First-principles data

compound & space group & functional & mean distance from the Na site to its 6 nearest neighbours [Å] \\
\hline
NaTlBr2Cl2 & Cm & HSE06+D3 & 2.891 \\
Na$_{5}$HF$_{4}$ & C2/m, #12 & DFT-r2SCAN & 2.305 \\